monoclinic Al₂O₃ (aluminium oxide) (C2/m), absolute temperature 600 K | r²SCAN | percentage ratio of third-order to harmonic forces under classical thermal sampling: 17 | % of heat-carrying phonon scattering from 4ph processes: 16 | 100 × κC/(κP + κC): 15
monoclinic YScO₄ (Cm), absolute temperature 600 K | r²SCAN | percentage ratio of third-order to harmonic forces under classical thermal sampling: 24 | % of heat-carrying phonon scattering from 4ph processes: 7 | 100 × κC/(κP + κC): 8
manganese(II) titanate-II, absolute temperature 600 K | r2SCAN+U | percentage ratio of third-order to harmonic forces under classical thermal sampling: 21 | % of heat-carrying phonon scattering from 4ph processes: 10 | 100 × κC/(κP + κC): 21
orthorhombic PdK₂P₂ (Cmcm), absolute temperature 300 K | r2SCAN+rVV10 | percentage ratio of third-order to harmonic forces under classical thermal sampling: 22 | % of heat-carrying phonon scattering from 4ph processes: 13 | 100 × κC/(κP + κC): 10
EuBi2O4Cl (P4/mmm), at 300 K | r²SCAN | percentage ratio of third-order to harmonic forces under classical thermal sampling: 15 | % of heat-carrying phonon scattering from 4ph processes: 10 | 100 × κC/(κP + κC): 3
tetragonal VTiN₂ (P4/mmm), absolute temperature 600 K | r²SCAN | percentage ratio of third-order to harmonic forces under classical thermal sampling: 20 | % of heat-carrying phonon scattering from 4ph processes: 38 | 100 × κC/(κP + κC): 3
tetragonal CuLa₂N₂F₂ (I4/mmm), absolute temperature 600 K | r²SCAN | percentage ratio of third-order to harmonic forces under classical thermal sampling: 26 | % of heat-carrying phonon scattering from 4ph processes: 15 | 100 × κC/(κP + κC): 15
MoSBr (F-43m), at 600 K | r²SCAN | percentage ratio of third-order to harmonic forces under classical thermal sampling: 17 | % of heat-carrying phonon scattering from 4ph processes: 5 | 100 × κC/(κP + κC): 5
chalcopyrite copper aluminum telluride, absolute temperature 600 K | r2SCAN+rVV10 | percentage ratio of third-order to harmonic forces under classical thermal sampling: 29 | % of heat-carrying phonon scattering from 4ph processes: 28 | 100 × κC/(κP + κC): 3
inverse spinel CuFe2O4 (Imma), at 600 K | r2SCAN+U | percentage ratio of third-order to harmonic forces under classical thermal sampling: 26 | % of heat-carrying phonon scattering from 4ph processes: 12 | 100 × κC/(κP + κC): 10
triclinic MgTiO₃ (magnesium metatitanate) (P-1), absolute temperature 300 K | r²SCAN | percentage ratio of third-order to harmonic forces under classical thermal sampling: 15 | % of heat-carrying phonon scattering from 4ph processes: 7 | 100 × κC/(κP + κC): 3
orthorhombic Nb₄SiTe₄ (Pbam), absolute temperature 600 K | r2SCAN+rVV10 | percentage ratio of third-order to harmonic forces under classical thermal sampling: 21 | % of heat-carrying phonon scattering from 4ph processes: 6 | 100 × κC/(κP + κC): 2
NiGaF6 (R-3), at 300 K | r2SCAN+U | percentage ratio of third-order to harmonic forces under classical thermal sampling: 18 | % of heat-carrying phonon scattering from 4ph processes: 7 | 100 × κC/(κP + κC): 4
orthorhombic IrIn₂O₆ (Pnnm), absolute temperature 600 K | r²SCAN | percentage ratio of third-order to harmonic forces under classical thermal sampling: 22 | % of heat-carrying phonon scattering from 4ph processes: 11 | 100 × κC/(κP + κC): 12
YB4 (P4/mbm), at 600 K | r²SCAN | percentage ratio of third-order to harmonic forces under classical thermal sampling: 18 | % of heat-carrying phonon scattering from 4ph processes: 7 | 100 × κC/(κP + κC): 4
orthorhombic ZnErRbTe₃ (Cmcm), absolute temperature 300 K | r2SCAN+rVV10 | percentage ratio of third-order to harmonic forces under classical thermal sampling: 22 | % of heat-carrying phonon scattering from 4ph processes: 12 | 100 × κC/(κP + κC): 7
Nb2Co2GaSb (I-42d), at 600 K | r²SCAN | percentage ratio of third-order to harmonic forces under classical thermal sampling: 16 | % of heat-carrying phonon scattering from 4ph processes: 7 | 100 × κC/(κP + κC): 5
CuTiO3 (P-1), at 300 K | r²SCAN | percentage ratio of third-order to harmonic forces under classical thermal sampling: 16 | % of heat-carrying phonon scattering from 4ph processes: 10 | 100 × κC/(κP + κC): 6
AuGaS2 (Cc), at 600 K | r²SCAN | percentage ratio of third-order to harmonic forces under classical thermal sampling: 27 | % of heat-carrying phonon scattering from 4ph processes: 30 | 100 × κC/(κP + κC): 8
monoclinic SnCa₅S₆ (C2/m), absolute temperature 600 K | r²SCAN | percentage ratio of third-order to harmonic forces under classical thermal sampling: 26 | % of heat-carrying phonon scattering from 4ph processes: 23
tetragonal zirconium fluoride, absolute temperature 600 K | r²SCAN | percentage ratio of third-order to harmonic forces under classical thermal sampling: 22 | % of heat-carrying phonon scattering from 4ph processes: 11 | 100 × κC/(κP + κC): 37
banalsite (Al₄BaNa₂Si₄O₁₆) (Iba2), absolute temperature 600 K | r²SCAN | percentage ratio of third-order to harmonic forces under classical thermal sampling: 20 | % of heat-carrying phonon scattering from 4ph processes: 22 | 100 × κC/(κP + κC): 57
full-Heusler MnCo₂Ge, absolute temperature 600 K | r²SCAN | percentage ratio of third-order to harmonic forces under classical thermal sampling: 20 | % of heat-carrying phonon scattering from 4ph processes: 22 | 100 × κC/(κP + κC): 2
orthorhombic GaOCl (gallium oxide chloride) (Pmmn), absolute temperature 300 K | r2SCAN+rVV10 | percentage ratio of third-order to harmonic forces under classical thermal sampling: 15 | % of heat-carrying phonon scattering from 4ph processes: 10 | 100 × κC/(κP + κC): 2
rhombohedral PtCa₃O₆ (R-3), absolute temperature 300 K | r²SCAN | percentage ratio of third-order to harmonic forces under classical thermal sampling: 15 | % of heat-carrying phonon scattering from 4ph processes: 3 | 100 × κC/(κP + κC): 5
tetragonal BaSiAs₂ (I-42d), absolute temperature 300 K | r2SCAN+rVV10 | percentage ratio of third-order to harmonic forces under classical thermal sampling: 19 | % of heat-carrying phonon scattering from 4ph processes: 10 | 100 × κC/(κP + κC): 6
orthorhombic PrBS₃ (Pna2₁), absolute temperature 300 K | r²SCAN | percentage ratio of third-order to harmonic forces under classical thermal sampling: 16 | % of heat-carrying phonon scattering from 4ph processes: 8 | 100 × κC/(κP + κC): 12
orthorhombic V₃O₂F₅ (Immm), absolute temperature 300 K | r2SCAN+U | percentage ratio of third-order to harmonic forces under classical thermal sampling: 17 | % of heat-carrying phonon scattering from 4ph processes: 11 | 100 × κC/(κP + κC): 3
perovskite GaLuO₃ (Pnma), absolute temperature 300 K | r²SCAN | percentage ratio of third-order to harmonic forces under classical thermal sampling: 14 | % of heat-carrying phonon scattering from 4ph processes: 9 | 100 × κC/(κP + κC): 8
VO2F (Pnma), at 300 K | r2SCAN+rVV10 | percentage ratio of third-order to harmonic forces under classical thermal sampling: 15 | % of heat-carrying phonon scattering from 4ph processes: 17 | 100 × κC/(κP + κC): 6
monoclinic NbTe2 (C2/m), at 600 K | r2SCAN+rVV10 | percentage ratio of third-order to harmonic forces under classical thermal sampling: 23 | % of heat-carrying phonon scattering from 4ph processes: 10 | 100 × κC/(κP + κC): 4
SrCaO2 (R-3m), at 600 K | r²SCAN | percentage ratio of third-order to harmonic forces under classical thermal sampling: 21 | % of heat-carrying phonon scattering from 4ph processes: 13 | 100 × κC/(κP + κC): 7